Computed values

β-Si3N4(0001) with 6.0 NH2 and 6.0 NH per nm², reaction N-H* + SiH4 → N-SiH3* + H2 (first ligand exchange), 1.50 nm² cell; r2SCAN+rVV10; TS distance between the two H atoms that become bonded 1.20 angstrom; TS distance between the Si and N atoms that become bonded 1.83 angstrom; transition-state interatomic distance of the N–H bond broken in the reaction 1.18 angstrom; transition-state interatomic distance of the Si–H bond broken in the reaction 1.98 angstrom; lower bound on the imaginary vibrational wavenumber of the transition state 1136 1/cm
gaseous Zr(C13H14Si)(NMe2)2 (C13H14Si has SMILES c1c[cH-]c([Si]2(c3cc[cH-]c3)CCC2)c1), from the crystal with space group P-1, 2 formula units per primitive cell; rev-vdW-DF2; dipole moment magnitude 0.09 D; average Zr-N bond distance 2.098 angstrom; average Zr-C bond distance 2.583 angstrom
clean Ru(0001) surface, (benzene)(1,3-cyclohexadiene)ruthenium adsorbed, A = 1.01 nm², P = 10 Pa; transition-state theory on optB88-vdW//r2SCAN+rVV10 (remark: not checked against measurements; crowded by its periodic images; the adsorbed molecule has a nearly broken bond); log10(equilibrium coverage) of the molecularly adsorbed species at 250 °C, as a fraction of sites and with reactions neglected 0.0
Pca2₁ HfO2 with 6.25% C on the cation sites, unstressed, disorder represented by a single Hf30C2O64 quasirandom cell; r2SCAN+rVV10; mean C charge state from Bader partitioning, positive for electron loss 2.36 e; mean Hf charge state from Bader partitioning, positive for electron loss 2.73 e; mean O charge state from Bader partitioning, positive for electron loss -1.35 e
F interstitial in an Ru(0001)-electroded amorphous HfO2 stack, N = 10.5×10¹³ cm⁻², inside the electrode at 2.7 Å from interface 1; PBEsol (remark: one site in one model; not checked against measurements); defect formation energy at the electrode Fermi level, referenced to F2 molecules 3.03 eV
ScAl7N8 (space group No. 8), Hf-for-Sc substitution (HfSc), chemically ordered alloy; HSE06; closest hafnium–nitrogen distance, charge state +1 2.01 angstrom; off-centre displacement of the Hf atom at charge +1 0.01 angstrom; closest hafnium–nitrogen distance, charge state 0 2.02 angstrom; off-centre displacement of the Hf atom at charge 0 0.12 angstrom
aqueous-phase Si–Cl bond breaking by F⁻ attack on a SiH(SiH3)2–Cl cluster representing silicon after halogen etching, 3 additional explicit H₂O, etchant at 1 mol L⁻¹, associative reaction path; LC-ωPBE-D3(BJ)/SMD//B3LYP-D4 (remark: this method missed its lab check; rough, as its top isn't a saddle); Gibbs energy of activation at 25 °C taken as the largest increase from the reactants or any preceding minimum 36.6 kJ mol⁻¹; log₁₀(k_TST/s⁻¹) per bond (25 °C, [etchant] = 1 M) 6.4
gaseous TeF⁻, singlet, anion of: tellurium monofluoride; ωB97X-D3(BJ); Te–F distance 2.001 angstrom